First-principles data

At the RPBE//rev-vdW-DF2 level, Mo(CO)6 adsorbed on the Mo (321) facet (remark: the same calculation in rev-vdW-DF2 missed its lab check on binding energies; some starts fell apart, so it may be short-lived) shows a Gibbs adsorption energy within the harmonic approximation at 200 °C and 10 Pa of -0.96 eV, a Gibbs adsorption energy within the harmonic approximation at 300 °C and 10 Pa of -0.63 eV and a Gibbs adsorption energy within the harmonic approximation at 400 °C and 10 Pa of -0.30 eV.